Formula	Symmetry	System	Functional	Remark	Result
Sr<sub>3</sub>SeTe<sub>2</sub>	Immm	-	PET-OMat-S (machine-learned potential)	-	bulk modulus 35 GPa
Ag<sub>2</sub>CoBr<sub>4</sub>	I-42m	-	PBEsol+U	doubtful	electron effective mass 6.92 m_e
TiNb<sub>5</sub>	Cmmm	at a pressure of 5 GPa	DFT (r2SCAN)	without LO-TO splitting	highest zone-center phonon 230 cm-1
BaPtBiO<sub>6</sub>	P312	-	DFT (PBEsol)	-	elastic constant C33 92.62 GPa; elastic constant C44 32.86 GPa; Poisson's ratio (Hill average) 0.339; longitudinal speed of sound in a polycrystal 4.183 km/s; transverse speed of sound in a polycrystal 2.064 km/s; elastic Debye temperature 272.4 K
PdAl	R-3m	-	DFT (LDA)	-	density of states within about 0.4 eV of the Fermi level 0.318 states/eV per atom
BeMg<sub>3</sub>SeTe<sub>3</sub>	Cm	-	DFT (PBEsol)	-	theoretical band gap 2.0 eV
ordered BaAs<sub>0.25</sub>P<sub>2.75</sub>	P1	-	DSH	-	theoretical band gap 2.1 eV
Li<sub>2</sub>TlPO<sub>4</sub>	I-42m	-	MACE-MPA-0 (machine-learned potential)	-	volume 13 Å³/atom
CaSiTeO<sub>6</sub>	P-6c2	-	DFT (r2SCAN)	-	volume 12 Å³/atom
ScInN2	Pmmn	-2% uniaxial strain along [001]	hybrid DFT (HSE06)	-	theoretical smallest direct gap 3.343 eV
W<sub>8</sub>AlB<sub>3</sub>	P422	-	hybrid DFT (HSE06)	-	bulk modulus 327 GPa
Sr2Mn2OS2F2	I4/mmm	-	DFT (LDA)	doubtful: the gap is so narrow that the bands may be crossed or inverted	theoretical smallest direct gap 0.226 eV
LuIrF<sub>6</sub>	R-3	-	DFT (r2SCAN)	-	elastic constant C33 58.72 GPa; elastic constant C44 36.29 GPa; Poisson's ratio (Hill average) 0.132; longitudinal speed of sound in a polycrystal 2.489 km/s; transverse speed of sound in a polycrystal 1.621 km/s; elastic Debye temperature 216.9 K
WNbRuCu	P2/m	-	DFT (LDA)	-	volume 14 Å³/atom
Sc2Te2S	R-3m	-	vdW-DF2	-	theoretical smallest direct gap 0.969 eV
LiICl<sub>2</sub>	P6<sub>3</sub>/mmc	-	PBEsol+D3(BJ)	doubtful: the cell is unstable against strain in DFT	elastic constant C11 36.03 GPa; elastic constant C12 12.23 GPa; elastic constant C13 16.09 GPa; elastic constant C33 117.2 GPa; elastic constant C44 -11.54 GPa